First-principles data

[r²SCAN] glassy Al22.5P6.3B5.2Si3O63.1 (remark: a learned potential made the glass): total dielectric constant (electronic + ionic) = 6.51
[r²SCAN] amorphous Sb22Ge17S37Se24 (remark: a learned potential made the glass): total dielectric constant (electronic + ionic) = 15.7
[r²SCAN] glassy Zn23.5Sn10.3Si7.4O58.8 (remark: a learned potential made the glass): total dielectric constant (electronic + ionic) = 11.8
[r²SCAN] amorphous Zn46In26Hf15Ga13 oxide (remark: a learned potential made the glass): total dielectric constant (electronic + ionic) = 15.1
[r²SCAN] glassy Si28.1Al13.8O20.3N37.7 (remark: a learned potential made the glass): total dielectric constant (electronic + ionic) = 8.65
[r²SCAN] glassy GeSiTeSe (atomic ratio Ge:Si:Te:Se = 29:13:42:16) (remark: a learned potential made the glass): total dielectric constant (electronic + ionic) = 18.2
[r²SCAN] amorphous Al38Y32Si30 oxynitride with 13% N (remark: a learned potential made the glass): total dielectric constant (electronic + ionic) = 10.4
[r²SCAN] glassy Ta27.5Al1.4O71 (remark: a learned potential made the glass): total dielectric constant (electronic + ionic) = 18.4
[r²SCAN] amorphous Ta39La33Hf28 oxide (remark: a learned potential made the glass): total dielectric constant (electronic + ionic) = 19.8
[r²SCAN] amorphous Sb46Ge13Se41 (remark: a learned potential made the glass): total dielectric constant (electronic + ionic) = 30.3
[r²SCAN] glassy SiC:H (40 at.% Si, 36 at.% C and 24 at.% H, density 2.502 g/cm³) (remark: a learned potential made the glass): total dielectric constant (electronic + ionic) = 10.1
[r²SCAN] amorphous In92Sn8 oxide (remark: a learned potential made the glass): total dielectric constant (electronic + ionic) = 15.4
[r²SCAN] glassy Zn32.7In3.9W3.9Sn3.1O56.4 (remark: a learned potential made the glass): total dielectric constant (electronic + ionic) = 14.7
[r²SCAN] glassy GeSe (atomic ratio Ge:Se = 29:71) (remark: a learned potential made the glass): total dielectric constant (electronic + ionic) = 7.41
[r²SCAN] glassy SbTeSe (atomic ratio Sb:Te:Se = 17:9:74) (remark: a learned potential made the glass): total dielectric constant (electronic + ionic) = 18.5
[r²SCAN] glassy lanthana (remark: a learned potential made the glass): total dielectric constant (electronic + ionic) = 25.8